HSE06 + SOC predicts that In0.125Al0.5Ga0.375N/Al0.9375Ga0.0625N on GaN(0001) (remark: this method failed a lab check: barrier for holes) has a valence band lineup (In0.125Al0.5Ga0.375N measured from Al0.9375Ga0.0625N) of 0.356 eV.